{"compound": "SnZr4S8", "space_group": "R-3m, #166", "system": "neutral interstitial S, 26 atoms/cell", "method": "r²SCAN", "largest shift of a host atom [Å]": 0.922}
{"compound": "VNbCa3O8", "space_group": "Cm, #8", "method": "MVS", "hole mass (harmonic mean over directions) [m_e]": 2.537}
{"compound": "HfZrNb2N4", "space_group": "P3m1", "system": "Bi substituting for Nb (site 1 of 2), 1 in 8", "method": "HSE06", "density of states within about 0.4 eV of the Fermi level [states/eV per atom]": 0.172}
{"compound": "VTi4Ge3", "space_group": "I4/mcm, #140", "system": "(101) face, 11.1 Å thick film", "method": "HSE12s", "density of states within about 0.2 eV of the Fermi level [states/eV per atom]": 0.503}
{"compound": "In5Ti2", "space_group": "P4/mbm, #127", "system": "Zr replacing Ti, 1 out of 8", "method": "GGA-PBEsol", "substitution energy [eV]": -0.33}
{"compound": "Cu2Au3", "space_group": "Immm, #71", "method": "r²SCAN", "density of states within about 0.2 eV of the Fermi level [states/eV per atom]": 0.268}
{"compound": "CuBaPS4", "space_group": "I-4, #82", "method": "AM05", "remark": "doubtful", "hole mass (harmonic mean over directions) [m_e]": 2.612}
{"compound": "CoNb2Si2", "space_group": "C2/m, #12", "system": "(001) face, 15.9 Å thick film", "method": "r²SCAN+rVV10", "work function [eV]": 3.95}
{"compound": "PdRu5Zr6", "space_group": "Immm, #71", "system": "(001) face, 6.9 Å thick film", "method": "r²SCAN+rVV10", "remark": "doubtful: it includes the strain energy of another functional's geometry", "surface energy [J/m2]": 2.45}
{"compound": "LiCo2Ge", "space_group": "P4/mmm, #123", "method": "r²SCAN", "lattice constant a [Å]": 2.843, "lattice constant c [Å]": 5.428, "density [g/cm³]": 7.473, "mean distance to the nearest neighbour [Å]": 2.416, "mean distance from Li to its 14 nearest neighbours [Å]": 2.597}
{"compound": "SnCaN2", "space_group": "R-3m, #166", "method": "SevenNet-0 (machine-learned potential)", "elastic constant C44 [GPa]": 43.99, "Poisson's ratio (Hill average)": 0.317, "longitudinal speed of sound in a polycrystal [km/s]": 5.814, "transverse speed of sound in a polycrystal [km/s]": 3.011, "elastic Debye temperature [K]": 422.8}
{"compound": "KTaO3", "space_group": "Cmmm", "system": "neutral K vacancy, 30-atom cell, from the pure elements", "method": "WC", "remark": "doubtful: it includes the strain energy of another functional's geometry", "defect formation energy [eV]": 4.20}